The (001) face of VZrGe in #139 (7.2 Å thick film) was studied in mBEEF, where its work function equals 3.1 eV.